r2SCAN gives Mn2Rh3Pt4 (space group C2/m) a bulk modulus of 224 GPa.

r2SCAN gives rhombohedral InAg3Sc4 (space group R-3m) a bulk modulus of 85 GPa.